Within LAK ΔSCF on r2SCAN geometries, amorphous Ga-Zn-O with Ga:Zn = 5:1 (defect-free, quenched sample 6) (remark: such values missed their lab check; a learned potential made the glass) is found to have an offset of the mean oxygen 1s minus gallium 2p binding-energy difference from the crystalline beta-Ga2O3 value of -0.13 eV and a change in mean BE(O 1s) − mean BE(Zn 2p) vs. crystalline ZnO of 0.13 eV.

Within r2SCAN ΔSCF, amorphous Ga-Zn-O with Ga:Zn = 1:1 (defect-free, quenched sample 7) (remark: such values missed their lab check; a learned potential made the glass) is found to have an offset of the mean oxygen 1s minus gallium 2p binding-energy difference from the crystalline beta-Ga2O3 value of -0.12 eV and a change in mean BE(O 1s) − mean BE(Zn 2p) vs. crystalline ZnO of -0.28 eV.